GGA-PBEsol gives Mg3S2Se (space group I-4m2) an energy of formation of -1.34 eV per atom.
r2SCAN+D3(BJ) predicts that BiAlSe3 (bismuth aluminum selenide) (space group R3c, rhombohedral) (remark: doubtful: it includes the strain energy of another functional's geometry) has an energy of formation of -0.60 eV per atom.
r²SCAN predicts that PbRuO3 (lead ruthenium oxide) (space group I4/mcm, tetragonal) has an energy of formation of -1.17 eV per atom.
GGA-PBEsol predicts that intermetallic PtCu (space group Amm2, orthorhombic) has an energy of formation of 0.09 eV per atom.
MACE-MPA-0 (machine-learned potential) gives PbSrHfTiO6 (space group F-43m, cubic) an energy of formation of -3.00 eV per atom.
r²SCAN gives Li2BiNbO6 (lithium bismuth niobium oxide) (space group P4/m, tetragonal) an energy of formation of -1.89 eV per atom.
RPBE+D3 gives Ga3As2Sb (space group C222, orthorhombic) (remark: doubtful: it includes the strain energy of another functional's geometry) an energy of formation of -0.28 eV per atom.
SevenNet-0 (machine-learned potential) predicts that CuTaCo2 (space group P4/mmm) has an energy of formation of -0.06 eV per atom.